HfTiNi2Si8 in P1, neutral Ni vacancy (5-fold site), 36-atom cell, from the pure elements; MACE-MPA-0 (machine-learned potential); formation energy 1.22 eV
WReSSe3 in Pmn21, orthorhombic; r²SCAN+rVV10+SOC; volume 19.7 Å³/atom
ScAgTe2 in R3m, rhombohedral, (11-20) surface plane, 8.4 Å film; mBEEF; ionization energy 5.65 eV
copper(II) tetracyanoborate in C2/m, monoclinic, nanosheet, 1 layer; HSE06+D3; ionization energy 10.75 eV
rhombohedral barium bismuthate, hafnium substitutional on barium (Hf(Ba)), 1 in 8; r²SCAN; mean distance from the doped site to its 3 nearest neighbours 2.040 Å; change in volume per atom 0.379 %
ordered Ge0.4Si0.6C in Imm2, orthorhombic, nanosheet, 1 layer; HSE06; density of states within about 0.2 eV of the Fermi level 0.091 states/eV per atom
Zr2Ga in P63/mmc, hexagonal, (10-10) surface plane, 8.3 Å film; r²SCAN+D3(BJ) (remark: doubtful); density of states within about 0.2 eV of the Fermi level 1.263 states/eV per atom
Zr3Ni4Si2 in P-62m, hexagonal; r²SCAN+rVV10; formation energy -0.71 eV/atom
Zn2Hg3SeTe4 in C2; PET-OMat-S+D3(BJ) (machine-learned potential); formation energy -0.23 eV/atom
MgCd2SSe2 in Imm2, orthorhombic, bismuth substitutional on selenium (Bi(Se)), 1 in 10; AM05 (remark: doubtful: it includes the strain energy of another functional's geometry); substitution energy 2.95 eV
MgPd4Ag4 in I4/mmm; PBEsol; volume 15.6 Å³/atom
TiSn3S7Se in R3m, rhombohedral, neutral tin vacancy defect (v(Sn)), 24-atom cell; GW (G₀W₀@r²SCAN); calculated widest gap near the Fermi level 1.802 eV; calculated gap between filled and empty levels 1.802 eV
TaW in Fd-3m, cubic, (311) surface plane, 5.8 Å film; HSE06; calculated band gap 0.00 eV
strontium iodide in R-3m, rhombohedral, nanosheet, 2 layers; mBEEF; mean electron effective mass 0.64 m_e
CoCu3In6 in P3m1, trigonal, (11-20) surface plane, 8.9 Å film; HSE06; work function 4.29 eV
BaAuIn2Si in I4mm, tetragonal, (100) surface plane, 6.9 Å film; r²SCAN; work function 3.61 eV